We ran DFT (PBEsol) on Hf3NbRu2 (space group I-4m2, no. 119) (remark: doubtful) and found that its ΔH_mix relative to Hf2Ru (P4/mmm) and Nb2Ru (P4/mmm) is 10.76 meV/atom.